Computed values

GGA-PBE predicts that CoPtGeSi in P21 has a formation energy per atom of -0.29 eV per atom.